First-principles data

The Be_Mg defect in normal spinel Al2MgO4 was studied in HSE06 (remark: a charge may not be stable; the carriers may be the host's own; the host's gap may be too narrow), where its (+/2+) double donor level above the valence band equals 0.29 eV and its (+/2+) double donor level below the conduction band equals 6.89 eV.

The (Li_Ga–Fe_Ga) defect complex in wurtzite GaN (ground-state configuration in each charge state) was studied in r2SCAN (remark: the spin is unsure; not checked against measurements), where its (-/0) acceptor level above the valence band equals 0.32 eV, its linear pressure coefficient of ε(0/-1) − E_VBM equals 0 meV/GPa and its pressure coefficient of the (0/-1) transition level relative to the conduction band, as depth below the CBM equals 36 meV/GPa.

Within r²SCAN with HSE06 band edges + a polaron self-interaction correction, the Er_Si defect in tetragonal ZrSiO4 (I41/amd, No. 141) (remark: the host's gap may be too narrow; the carriers probably lie mostly on the host's atoms; this method missed its lab check; 4f levels left out) is found to have a (-/0) acceptor level above the valence band of 1.90 eV and a (-/0) acceptor level below the conduction band of 4.54 eV.

Within r²SCAN+rVV10 with HSE06 band edges, the W_i defect in tetragonal ordered AlSb0.5As0.5 (P-4m2, No. 115) (alloy with ordered site occupancies) (remark: a lower state may be missing; spin-orbit coupling matters here, and is left out; less sure for a partly filled d or f shell) is found to have a (0/+) donor level above the valence band of 0.90 eV and a (0/+) donor level below the conduction band of 0.43 eV.

Within r2SCAN, the (N_O–Al_Si) defect complex in sinoite (Si2N2O) (ground-state configuration in each charge state) (remark: the pair may not be bound; not checked against measurements) is found to have a (-/0) acceptor level above the valence band of 0.89 eV, a linear pressure coefficient of ε(0/-1) − E_VBM of 11 meV/GPa and a pressure coefficient of the (0/-1) transition level relative to the conduction band, as depth below the CBM of 56 meV/GPa.

Within r²SCAN with HSE06 band edges, the Se_O defect in ordered Hf0.5Zr0.5O2 (Cmmm, No. 65) (at the 4j Wyckoff position with 2 Hf and 1 Zr nearest neighbors at an average distance of 2.10 Å) (remark: the host's gap may be too narrow) is found to have a (0/4+) transition level above the valence band of 2.02 eV and a (0/4+) transition level below the conduction band of 3.28 eV.

an extra Ni atom in amorphous LaAlO3 (mean over cells' lowest sites) was studied in r²SCAN+rVV10 on r²SCAN geometries (remark: not checked against measurements; a learned potential made the glass), where its (2+/3+) triple donor level above the valence band equals 0.31 eV, its (+/2+) double donor level above the valence band equals 2.24 eV and its (0/+) donor level above the valence band equals 2.56 eV.

Within DD-r²SCAN, the Pb_Zr defect in monoclinic ZrO2 (P21/c, No. 14) (total magnetic moment 1 μB for q = +1 and 0 μB for q = 0) (remark: the host itself traps this carrier about as well) is found to have a (0/+) donor level above the valence band of 0.68 eV and a (0/+) donor level below the conduction band of 5.33 eV.

Within G₀W₀@r²SCAN + r²SCAN relaxation energies, the Au_i defect in tetragonal TiPbO3 (remark: a lower state may be missing; spin-orbit coupling matters here, and is left out; less sure for a partly filled d or f shell; the host's gap is unsure; not converged with the cell's size; not checked against measurements) is found to have a (+/3+) transition level above the valence band of 1.34 eV.

The Se_O defect in rhombohedral YOF was studied in DD-RSH-CAM (remark: a charge may not be stable; the carriers may be the host's own; the host's gap may be too wide), where its (4-/3-) transition level above the valence band equals 7.85 eV and its (4-/3-) transition level below the conduction band equals 0.67 eV.

Within DD-RSH-CAM + a hydrogenic model with r²SCAN's band mass, Gd on Sn's site in α-SnO (P4/nmm) (remark: an unsure finite-size correction; the host's gap may be too wide; this method missed its lab check; 4f levels left out) is found to have a (0/+) donor level above the valence band of 0.55 eV.

The Ar_i defect in B-Nb2O5 was studied in HSE06 (remark: a lower state may be missing; the carriers may be the host's own; the host's gap is unsure; the guest may have taken a host atom's site; this method missed its lab check), where its (3+/4+) transition level above the valence band equals 0.57 eV, its (3+/4+) transition level below the conduction band equals 3.52 eV, its (0/3+) transition level above the valence band equals 1.90 eV and its (0/3+) transition level below the conduction band equals 2.18 eV.

Within r²SCAN+rVV10 with HSE06 band edges, the Au_i defect in rhombohedral Bi2Te3 (R-3m, No. 166) (remark: a charge may not be stable; a lower state may be missing; spin-orbit coupling matters here, and is left out; less sure for a partly filled d or f shell; this method missed its lab check) is found to have a (-/+) transition level above the valence band of 0.81 eV and a (-/+) transition level below the conduction band of 0.03 eV.

A vacancy of Ti in anatase TiO2 (I41/amd) (net spin 2 μB at charge 0 and 1 μB at charge -1, in a metastable form at charge 0) was studied in HISS (remark: one charge is never the lowest (negative U); this method missed its lab check), where its (-/0) acceptor level above the valence band equals 1.69 eV and its (-/0) acceptor level below the conduction band equals 2.77 eV.

Al on Ge's site next to P on Ge's site in α-quartz GeO2 (P3121) (in its lowest form at each charge) was studied in HSE06 (remark: its two charges lie on unlike sites or axes; not checked against measurements), where its (0/+) donor level above the valence band equals 0.83 eV, its linear pressure coefficient of ε(+1/0) − E_VBM equals 16 meV/GPa and its pressure coefficient of the (+1/0) transition level relative to the conduction band, as depth below the CBM equals 40 meV/GPa.

Interstitial Si in α-As2Te3 (C2/m) was studied in HSE06 (remark: a lower state may be missing; the guest may have taken a host atom's site; spin-orbit coupling matters here, and is left out; this method missed its lab check), where its (0/2+) transition level above the valence band equals 0.59 eV and its (0/2+) transition level below the conduction band equals 0.14 eV.

The (V_Si–B_C) defect complex in 4H-SiC (Si on h and C on k, m = 1 μB at charge 0, m = 2 μB at charge -1, q = 0 in a metastable configuration) was studied in HSE06 (remark: the same atoms are lower as another defect; may be a broken-symmetry spin state), where its (-/0) acceptor level above the valence band equals 1.07 eV and its (-/0) acceptor level below the conduction band equals 2.07 eV.

C on O's site next to interstitial Li in alpha-quartz SiO2 (P3221) (net spin 1 μB at charge 0 and 0 μB at charge -1) was studied in r2SCAN (remark: this method missed its lab check), where its (-/0) acceptor level above the valence band equals 3.52 eV and its (-/0) acceptor level below the conduction band equals 3.09 eV.

The (Mn_i–Au_Si) defect complex in diamond cubic Si (total magnetic moment 3 μB for q = +1 and 4 μB for q = 0) was studied in r2SCAN (remark: may be a broken-symmetry spin state; this method missed its lab check), where its (0/+) donor level above the valence band equals 0.31 eV and its (0/+) donor level below the conduction band equals 0.46 eV.

The (Ta_Hf–Si_Hf) defect complex in ferroelectric orthorhombic HfO2 (ground-state configuration in each charge state) was studied in r2SCAN (remark: its two charges lie on unlike sites or axes; not checked against measurements), where its (2-/-) double acceptor level above the valence band equals 4.42 eV, its linear pressure coefficient of ε(-1/-2) − E_VBM equals 20 meV/GPa and its pressure coefficient of the (-1/-2) transition level relative to the conduction band, as depth below the CBM equals -8 meV/GPa.

The (Mg_Ga–Ca_Ga) defect complex in monoclinic Ga2O3 (ground-state configuration in each charge state) was studied in DD-r²SCAN (remark: the pair may not be bound; its two charges lie on unlike sites or axes; not checked against measurements), where its (-/0) acceptor level above the valence band equals 1.42 eV, its linear pressure coefficient of ε(0/-1) − E_VBM equals 5 meV/GPa and its pressure coefficient of the (0/-1) transition level relative to the conduction band, as depth below the CBM equals 40 meV/GPa.

Within HSE06, the (H_i–Si_Ge) defect complex in diamond-cubic Ge (Fd-3m, No. 227) (ground-state configuration in each charge state) is found to have a (-/+) transition level above the valence band of 0.29 eV, a linear pressure coefficient of ε(+1/-1) − E_VBM of -28 meV/GPa and a pressure coefficient of the (+1/-1) transition level relative to the conduction band, as depth below the CBM of 79 meV/GPa.

Substitutional Bi on the Al site in alpha-AlF3 was studied in r²SCAN with HSE06 band edges (remark: spin-orbit coupling matters here, and is left out; the host's gap may be too narrow), where its (0/+) donor level above the valence band equals 2.52 eV and its (0/+) donor level below the conduction band equals 8.00 eV.

the (O_Se)_2 complex on adjacent sites across the thickness of a free-standing 2H-MoSe2 single layer was studied in HSE06 (remark: the defect holds the carrier little better than the perfect sheet does; such values missed their lab check), where its (-/0) acceptor level above the valence band equals 2.10 eV, its (-/0) acceptor level below the conduction band equals -0.12 eV and its ε(0/-1) vs. vacuum equals -3.62 eV.